Within one-shot HSE06 on r2SCAN+rVV10 orbitals and geometries, a vacuum-separated HfO₂ (111) slab containing 10 cation layers and constructed from the monoclinic structure (space group P21/c) (bare surfaces) (remark: not checked against measurements) is found to have a γ_surf (mean of both faces) of 1.35 J m⁻² and an energy above the bulk monoclinic (P21/c) polymorph of 204.7 meV per cation.
Within HSE06 on r2SCAN+rVV10 geometries, an unsupported 8-cation-layer (101) slab cleaved from ferroelectric o-Hf₀.₅Zr₀.₅O₂ (Pca21) (polar axis c, Hf and Zr in alternate planes, in-plane lattice relaxed, with areas as cut, with 1 × (OH⁻ added on the positive face and H⁺ added on the negative face) per 37 Å² cell) (remark: not checked against measurements) is found to have a γ_surf (mean of both faces, relative to the crystal and free H2O at 0 K) of 1.11 J m⁻², a relative energy ΔE taking the bulk m-phase (P21/c) and isolated H₂O at 0 K as zero of 384.5 meV per cation and a total energy of the corresponding bulk phase relative to the bulk m-phase (P21/c) of 66.5 meV per cation.
Within PBEsol on r2SCAN+rVV10 geometries, an unsupported 8-cation-layer (110) slab cleaved from ferroelectric o-ZrO₂ (Pca21) (polar axis ∥ c, double-sided HCl adsorption at 3 per 37 Å² per face) (remark: not checked against measurements) is found to have a γ_surf (mean of both faces, relative to the crystal and free HCl at 0 K) of -0.42 J m⁻², a relative energy ΔE taking the bulk m-phase (P21/c) and isolated HCl at 0 K as zero of -70.8 meV per cation, a total energy of the corresponding bulk phase relative to the bulk m-phase (P21/c) of 52.3 meV per cation and a ΔE per adsorbed HCl with respect to the clean film (negative when adsorption is favored) of -1.509 eV.